Computed values

With r2SCAN+U+rVV10, we obtain for MnIn2I8 [C2/m] a computed band gap of 1.99 eV.
With DFT-HSE06, we obtain for Ho₃CeK₄O₈ [R3̄m, #166] (remark: 4f levels left out) a computed band gap of 2.55 eV.
With DFT-r2SCAN, we obtain for Cd₂SrNaF₈ [Pmmm, #47] a computed band gap of 0.00 eV.
With DFT-HSE06, we obtain for FeSrO₂Cl [C2/m, #12] a computed band gap of 3.66 eV.
Calculations on langasite-type Ba₃Co₃TeO₁₄P₂ with DFT-HSE06 yield a computed band gap of 4.22 eV.
With DFT-HSE06, we obtain for BiErK₂Te₄ [P2/m, #10] (remark: 4f levels left out) a computed band gap of 2.23 eV.
With DFT-HSE06, we obtain for PaBrCl₃ [C2/m, #12] a computed band gap of 3.04 eV.
Calculations on La(OH)S [P21/m] with DFT-r2SCAN yield a computed band gap of 3.10 eV.